Task: estimate the HSE result for orthorhombic FeTlBr4 (Pnna, No. 52).
Answer: calculated least direct gap 2.65 eV and calculated band gap with spin-orbit coupling 2.61 eV

Q: What does r2SCAN+rVV10 give for RaCaBr4 (P2/c)?
A: The calculated least direct gap is 4.90 eV and the calculated band gap with spin-orbit coupling is 4.77 eV.

Q: What does HSE give for triclinic C12H17N3O7 (P-1, No. 2)?
A: The calculated least direct gap is 3.23 eV and the calculated band gap with spin-orbit coupling is 3.21 eV.

Q: What does HSE give for tetragonal LiGaSe2O6 (I-42d, No. 122)?
A: The calculated least direct gap is 6.14 eV and the calculated band gap with spin-orbit coupling is 6.10 eV.